First-principles data

Formula  Symmetry  Functional  Bulk modulus [GPa]
Nb2TaTi  F-43m, no. 216  PBEsol  170
ordered Cs1.5Na1.5As  R-3m, no. 166  PBEsol  12